First-principles data

Compound; Symmetry; Case; Theory; Remark; Result
SnAt2(0001) surface; P-3m1, #164; -; r2SCAN meta-GGA; -; ionization energy 5.62 eV
Sr3Co2Ni4P6(012) surface; Immm, #71; -; r2SCAN meta-GGA; -; surface energy γ 0.96 J m⁻²
In2GeSe2; R3m, #160; -; r2SCAN meta-GGA; -; magnetization M 0.00 μ_B/atom
Cu2MoO5; P-1; -; r2SCAN+U; -; bulk elastic modulus 59 GPa
Ac2Ni2HfSb2F4; P-3m1; -; HSE06 hybrid DFT; -; V/N 18.1 Å3/atom
Sc2GaN3; P3m1, #156; spin-paired calculation; r2SCAN meta-GGA; -; "crystallographic density D_x 4.88 g/cc; E_coh 5.81 eV atom⁻¹; DOS(E_F) 0.101 per eV per atom"
Fr2Te(211) surface; Fm-3m, #225; -; r2SCAN meta-GGA; -; surface energy γ 0.20 J m⁻²
MgTi3O6; R-3, #148; -; a test of r2SCAN+U's magnetic order (no splitting calculated); not an altermagnet; mean altermagnetic spin-splitting energy calculated with the HSE06 hybrid functional 0.000 eV
La2FeRhTe6; P-1; -; r2SCAN+rVV10; -; E_f -1.03 eV atom⁻¹
CuScZrS4; Imma, #74; -; r2SCAN meta-GGA; -; "G-modulus 38 GPa; modulus of elasticity 99 GPa"
Cr2Mn2Al; R-3m, #166; -; r2SCAN meta-GGA; -; bulk elastic modulus 96 GPa
BiScSnO5; I4/mmm, #139; -; r2SCAN+rVV10; -; V/N 15.7 Å3/atom
TaMoFe4Al2; P4/mmm; double counting: fixed, bands: pbesol, kelvin: 600; PBEsol+DMFT at 600 K with a fixed double counting, paramagnetic; -; "charge gap of the paramagnetic DMFT solution 0.0 eV; m*/m_band (DMFT) 1.72; DMFT-calculated electronic heat capacity coefficient per f.u. 30.7 mJ/(mol K²); largest screened local moment along one axis from paramagnetic DMFT 0.44 Bohr magnetons; maximum instantaneous local moment along a single axis (DMFT) 1.75 Bohr magnetons"
YSnVS5; P4/nmm, #129; -; r2SCAN+rVV10; -; "largest site-resolved magnetic moment 1.90 Bohr magnetons; J_s 0.00 T; abs(P(E_F)) 0.00 %; energy gain of the FM state over the most stable alternative spin configuration -172 meV per magnetic atom"
Cr6CN3(11-23) surface; R3, #146; -; r2SCAN meta-GGA; -; surface energy γ 1.66 J m⁻²
Ag2CuPO4; P-1; -; r2SCAN+rVV10; -; E_f -1.28 eV atom⁻¹